First-principles data

| crystal | symmetry | system | functional | result |
|---|---|---|---|---|
| As3 La4 | R-3m | - | PBE | density 5.71 g/cm³; energy above competing phases 54 meV/atom; cohesive energy 4.98 eV/atom; states at Fermi level 0.38 per eV per atom |
| Bi1 O6 Ta1 Th1 | Pc | without spin polarization | r2SCAN | density 9.51 g/cm³; cohesive energy 6.66 eV/atom |
| Cd1 Mg1 Pt2 | P4/mmm | - | r2SCAN | density 13.45 g/cm³; cohesive energy 4.20 eV/atom; states at Fermi level 0.233 per eV per atom |
| Al1 Ge1 Mn2 Rh4 | P4/mmm | - | r2SCAN | density 9.46 g/cm³; energy above competing phases -21 meV/atom; cohesive energy 5.21 eV/atom; states at Fermi level 0.14 per eV per atom |
| LiScO | P4/nmm | - | vdW-DF3-opt2 | density 2.94 g/cm³; states at Fermi level 0.427 per eV per atom |
| Li1 N2 Re1 | P63/mmc | - | r2SCAN | density 10.04 g/cm³; cohesive energy 5.34 eV/atom |
| Mn1 O4 Ru1 | I41md | - | r²SCAN+U | density 6.11 g/cm³ |
| Ba1 In2 P2 | P21/m | - | r²SCAN+rVV10 | density 5.23 g/cm³; energy above competing phases -15 meV/atom; cohesive energy 3.69 eV/atom |